Simulation summary

Calculations on a RhRu3(100) slab [Imm2, No. 44] (5.4 Å thick film) with PBEsol yield a surface energy σ of 3.59 J/m².

With r2SCAN, we obtain for a Co7Nb2(001) slab [C2/m, No. 12] (5.8 Å thick film) (remark: doubtful) a surface energy σ of 2.65 J/m².

With HSE06, we obtain for an Al6RuSi2(10-10) slab [P-62m, No. 189] (5.8 Å thick film) (remark: doubtful: it includes the strain energy of another functional's geometry) a surface energy σ of 0.97 J/m².

Calculations on a Mo3Nb(110) slab [Fm-3m, No. 225] (8.9 Å thick film) with r2SCAN yield a surface energy σ of 2.90 J/m².

Calculations on a SnPbO3(11-20) slab [R-3, No. 148] (10.9 Å thick film) with r²SCAN+rVV10 yield a surface energy σ of 0.94 J/m².

With r2SCAN, we obtain for the (101) surface of Pd2Au2Al [I4/mmm] (8.6 Å film) a surface energy σ of 1.51 J/m².

Calculations on a TiZr2N(100) slab [Immm, No. 71] (6.6 Å thick film) with LDA (remark: doubtful: it includes the strain energy of another functional's geometry) yield a surface energy σ of 2.54 J/m².

With r²SCAN+SOC, we obtain for an ordered Ba0.5Sr1.5Zn(110) slab [P4mm, No. 99] (8.3 Å thick film) (remark: doubtful: it includes the strain energy of another functional's geometry) a surface energy σ of 0.47 J/m².

Calculations on the (110) surface of NbMo8 [I4/mmm] (13.3 Å film) with HSE06 (remark: doubtful: it includes the strain energy of another functional's geometry) yield a surface energy σ of 3.27 J/m².

Calculations on a BeGeN2(100) slab [Pna2_1, No. 33] (5.1 Å thick film) with PET-MAD-S 1.6 (machine-learned potential) yield a surface energy σ of 1.79 J/m².

Calculations on an AlGa2N2P(100) slab [Imm2, No. 44] (8.5 Å thick film) with GAM (remark: doubtful: it includes the strain energy of another functional's geometry) yield a surface energy σ of 0.83 J/m².

With r²SCAN+SOC, we obtain for the (100) surface of HfZrAs2S2 [Imm2] (3.6 Å film) (remark: doubtful: it includes the strain energy of another functional's geometry) a surface energy σ of 1.00 J/m².

With HSE06, we obtain for an In2Rh4LaCa(11-20) slab [P-6m2, No. 187] (4.5 Å thick film) (remark: doubtful: it includes the strain energy of another functional's geometry) a surface energy σ of 1.12 J/m².

Calculations on a Co2RhHf3(010) slab [Cmmm, No. 65] (13.4 Å thick film) with MACE-MPA-0 (machine-learned potential) yield a surface energy σ of 1.76 J/m².

With r²SCAN+D3(BJ)-ATM, we obtain for a Sc2O(001) slab [I4_1/amd, No. 141] (12.0 Å thick film) a surface energy σ of 1.37 J/m².

With PET-OMat-S (machine-learned potential), we obtain for a Ni2TaMg(110) slab [P4/mmm, No. 123] (4.3 Å thick film) a surface energy σ of 1.50 J/m².

Calculations on a CuAu2(001) slab [I4/mmm, No. 139] (22.9 Å thick film) with r2SCAN yield a surface energy σ of 0.84 J/m².

Calculations on a Sn4PSe3(100) slab [I4/mmm, No. 139] (5.8 Å thick film) with HISS (remark: doubtful: it includes the strain energy of another functional's geometry) yield a surface energy σ of 0.12 J/m².

With GAM, we obtain for a CuPd3Fe(001) slab [Cmcm, No. 63] (3.9 Å thick film) (remark: doubtful: it includes the strain energy of another functional's geometry) a surface energy σ of 1.42 J/m².

Calculations on the (010) surface of K2Li3Br5 [C2/m] (4.2 Å film) with r²SCAN+D4 yield a surface energy σ of 0.23 J/m².

With r²SCAN+SOC, we obtain for a SnZr2(100) slab [Pnma, No. 62] (8.9 Å thick film) a surface energy σ of 1.68 J/m².

With r²SCAN+rVV10, we obtain for a PtBaTeO6(11-20) slab [P312, No. 149] (7.9 Å thick film) (remark: doubtful: the cells may differ in a second way, such as a distortion that only some of them made, so their differences needn't come from the stated change) a surface energy σ of 1.60 J/m².

With HISS, we obtain for the (001) surface of YPt4Ge [Pmma] (20.5 Å film) (remark: doubtful: it includes the strain energy of another functional's geometry) a surface energy σ of 0.98 J/m².

Calculations on the (110) surface of Nb2O3 [C2/c] (8.8 Å film) with HSE06 (remark: doubtful: it includes the strain energy of another functional's geometry) yield a surface energy σ of 1.84 J/m².